With r2SCAN+rVV10, we obtain for rhombohedral perovskite caesium germanium iodide a density of 4.63 g/cm^3, an energy relative to the most stable decomposition products of -28 meV/atom and a crystal binding energy relative to isolated atoms of 2.77 eV per atom.
Calculations on Cs2AgCuF6 (space group Fm-3m) with HSE06 yield a calculated Eg^dir of 2.49 eV and a density of 5.33 g/cm^3.
With r²SCAN, we obtain for EuMo2Al4 (space group I4/mmm) a G-modulus of 84 GPa and a Young's modulus (Y) of 206 GPa.
With r²SCAN, we obtain for Ni2Ga (space group Pnma) (no spin) a density of 9.11 g/cm^3, a crystal binding energy relative to isolated atoms of 4.38 eV per atom and a total DOS at the Fermi energy of 0.67 per eV per atom.
Calculations on Rb2NiMnBr6 (space group P4/mbm) with r2SCAN+U+rVV10 yield a density of 4.49 g/cm^3.
With r²SCAN, we obtain for B3O4F (space group Fdd2) a volume of 13.7 Å³ per atom.
Calculations on LiAgRuF6 (space group C2/c) with r²SCAN yield a formation energy of -2.11 eV per atom.
Calculations on NaBaNbTcO6 (space group F-43m) with r²SCAN yield a μ_0M_s of 0.00 T.
With r²SCAN, we obtain for Ca2VO3I (space group P2_1/m) a maximum magnetic moment on an individual atom of 1.38 μB, a μ_0M_s of 0.00 T, an abs((N_↑ − N_↓)/(N_↑ + N_↓)) at EF of 0.0 % and an energy of the lowest non-ferromagnetic order relative to the ferromagnetic state of -5.1 meV per magnetic atom.
With optB86b-vdW, we obtain for AuTe2Br (space group Cmcm) a formation energy of -0.19 eV per atom.
Calculations on MoCr2C2 (space group Cmcm) with r²SCAN yield a formation energy of 0.07 eV per atom.
Calculations on GdBiSb4 (space group P2_1/m) with r²SCAN yield a volume of 31.2 Å³ per atom.
Calculations on Sr2BiTaO6 (space group P2_1/c) with r2SCAN+rVV10 yield a formation energy of -2.83 eV per atom.
Calculations on Nd2Th3O9 (space group I-4m2) with HSE06 (remark: 4f levels left out) yield a calculated energy gap of 4.13 eV.
With r²SCAN, we obtain for Li2NiGe (space group P6_3/mmc) a net magnetic moment μ of 0.00 μB/atom.
Calculations on AgXeF4 (space group Pmna) with r²SCAN yield a density of 4.82 g/cm^3, an energy relative to the most stable decomposition products of 26 meV/atom and a crystal binding energy relative to isolated atoms of 2.00 eV per atom.
Calculations on HgAu2Ti4N3 (space group R-3m) with r²SCAN yield a net magnetic moment μ of 0.00 μB/atom.
Calculations on Ba6AsN3 (space group P6_3/m) with HSE06 yield a calculated Eg^dir of 0.54 eV.
Calculations on Cs2Sr2(O2)3 (space group P63/m) with r²SCAN yield a density of 3.52 g/cm^3, an energy relative to the most stable decomposition products of 188 meV/atom and a crystal binding energy relative to isolated atoms of 3.77 eV per atom.
With r²SCAN, we obtain for K2TiF6 (space group Fm-3m) a density of 2.84 g/cm^3, an energy relative to the most stable decomposition products of 30 meV/atom and a crystal binding energy relative to isolated atoms of 4.80 eV per atom. In experiments on K2TiF6 (trigonal, P-3m1), the density is 3.012 g/cm³ (288 K).
With optB86b-vdW, we obtain for RbReO4 (space group I41/a) a formation energy of -2.03 eV per atom. Experimentally, it has a formation enthalpy of -256.9 kcal/mol (298 K).
Calculations on CuBr3 (space group P3_121) with HSE06 yield a calculated energy gap of 0.43 eV.
Calculations on CaCo2O4 (space group Pmmn) with r2SCAN+U yield a compression modulus of 164 GPa.
With the Wannier-Mott model (on r2SCAN's masses and permittivity), we obtain for Cu2SnBr6 (space group P-1) a calculated electron–hole binding energy counted in the optical gap E_opt of 0.03 eV.